Calculated properties

formula, symmetry, system, functional, result
Cu2 La2 O5, "Pbam, no. 55", -, "Meep, on r2SCAN+U with the gap of HSE06", 365 nm extinction ratio as a wire-grid polarizer 6.5 dB; WGP transmittance at 365 nm 86 %
LiCo4GaO8, F-43m, temperature: 300, r2SCAN+U, "κ_L along c at 300 K (r2SCAN+U, phonon BTE) 79.58 W/m-K"
(010) Bi3 La1 Te6 surface, "C2/m, no. 12", -, r2SCAN, E_surf 0.2 J/m²
(110) chalcopyrite NaPN2 surface, "I-42d, no. 122", -, r2SCAN, E_surf 1.6 J/m²
AgSi2SbAs2, Cmc21, (310) surface, r2SCAN+rVV10, E_surf 0.6 J/m²
Al3 Ga1 Sb8 Te10 Zn12, "P1, no. 1", -, r2SCAN+rVV10, computed smallest direct gap 1.33 eV
Al1 B1 N2, "P-4m2, no. 115", "temperature: 300, grain: 20", Boltzmann equation in r2SCAN, "BTE-calculated mean phonon thermal conductivity κ_ph at 300 K using the r²SCAN functional 92.63 W/m-K; 300 K lattice thermal conductivity (LTC) in the lowest-κ direction from r2SCAN Boltzmann transport calculations 76.75 W/m-K; κ_ph anisotropy ratio (max/min, 300 K, r2SCAN-BTE) 1.31; mean ratio of phonon line width to phonon frequency at 300 K (DFT-BTE, r2SCAN) 0.54 %; off-diagonal share of the lattice thermal conductivity at 300 K from r2SCAN Boltzmann transport 0.15 %; isotropically averaged lattice contribution to the thermal conductivity for a crystallite size of 20 nm at 300 K (DFT, r2SCAN) 23.6 W/m-K"
Ag3 Cd4 Nb7 Ti2, "P4/mmm, no. 123", spin-orbit: if heavy, linear response in r2SCAN, EPC constant λ 1.12